Calculated properties

PET-OMat-S (machine-learned potential) predicts that CaCe3S4 (space group Cmmm) has a volume of 23 Å³/atom.
DFT (r2SCAN) gives Zr2Mn2Co2SnPb (space group P-4m2) (1 + 1 superlattice) (remark: not the ground state; doubtful: the cells may be in different spin or electronic states, so their differences needn't come from the stated change) a net moment of 1.1 μB/atom.
PET-OMat-S (machine-learned potential) predicts that PbRh10Sn (space group Cmmm) (superlattice with 2/2 periodicity) has a volume of 15 Å³/atom.
DFT (PBEsol) predicts that Fe2Ni2TaZn (space group Imm2) (superlattice with 1/1 periodicity) has a volume of 12 Å³/atom.
r2SCAN+D3(BJ) gives a free-standing 2D crystal of GeNi3Te2 an energy of formation of -0.2 eV/atom.
MACE-MPA-0 (machine-learned potential) gives AlMg2Ni (space group P6_3/mmc) an energy of formation of -0.2 eV/atom.
DFT (r2SCAN) gives Co2ZrGe2 (space group I4/mmm) an energy of formation of -0.4 eV/atom.
MS-PBEl predicts that Al3Ga3N3P2As (space group Pm) (1 + 1 superlattice) has a density of states within about 0.4 eV of the Fermi level of 0.029 states/eV per atom.
hybrid DFT (HSE06) predicts that Ag2As2Sn (space group P-3m1) has a calculated band gap of 0.0 eV.
vdW-DF-cx predicts that FeGa2MnNi4 (space group P4/mmm) has a net moment of 0.9 μB/atom.
DFT (LDA) predicts that Hf4Fe3Ir (space group P4/mmm) has a bulk modulus of 205 GPa.
BEEF-vdW gives Ti6AlSn (space group P-3m1) (2 + 2 superlattice) (remark: doubtful: it includes the strain energy of another functional's geometry) an energy of formation of -0.3 eV/atom.
PET-MAD-S 1.6 (machine-learned potential) predicts that AgCu6In (space group P-6m2) has an elastic constant C44 of 40.78 GPa, a Poisson's ratio (Hill average) of 0.378, a longitudinal speed of sound in a polycrystal of 4.108 km/s, a transverse speed of sound in a polycrystal of 1.819 km/s and an elastic Debye temperature of 257.4 K.
optB88-vdW predicts that HfN4Sc2Zr (space group P4/mmm) (superlattice with 2/2 periodicity) has a density of states within about 0.4 eV of the Fermi level of 0.224 states/eV per atom.
hybrid DFT (HSE06) gives CdCo2In2MgNi2 (space group P-4m2) (superlattice with 1/1 periodicity) a density of states within about 0.4 eV of the Fermi level of 0.299 states/eV per atom, a spin polarisation near the Fermi level of -9.89 % and a largest spin moment on one atom of 1.826 μB.
DFT (r2SCAN) predicts that CaIr2O6Sr (space group Amm2) (superlattice with 1/1 periodicity) has a volume of 12 Å³/atom.
DFT (PBEsol) predicts that monoclinic Cu2GeS3 has an onset of strong absorption (10 per μm) of 1.023 eV, a reflectance at 589 nm of 31.10 %, a refractive index at 589 nm of 3.095, an extinction coefficient at 589 nm of 1.096, a refractive index at 193 nm of 2.210 and an extinction coefficient at 193 nm of 1.721.
MS2 gives BPdPt (space group Pmn2_1) (superlattice with 1/1 periodicity) a density of states within about 0.4 eV of the Fermi level of 0.268 states/eV per atom.
DFT (PBEsol) predicts that Au2BaSi2Sr (space group P-6m2) (superlattice with 4/4 periodicity) has a density of states within about 0.4 eV of the Fermi level of 0.600 states/eV per atom.
hybrid DFT (HSE06) predicts that AuNi2Pd2 (space group Pmmm) (superlattice with 1/1 periodicity) (remark: doubtful: the run may have ended in a false, metastable or unconverged electronic or spin state) has a net moment of 0.5 μB/atom.
PET-OMat-S (machine-learned potential) gives InGa3PNAs2 (space group Pm) (2 + 2 superlattice) a bulk modulus of 70 GPa.
LDA (VWN) predicts that a sheet of GaAlSeS (two layers, parallel, Se over S) has a calculated smallest direct gap of 1.839 eV.
DFT (r2SCAN) predicts that RhSi (space group Pnma) has an energy of formation of -0.8 eV/atom. Experimentally, RhSi (P213) has a formation enthalpy of -122.17 kJ/mol.
DFT (r2SCAN) gives A15 SbTa3 an energy of formation of -0.2 eV/atom.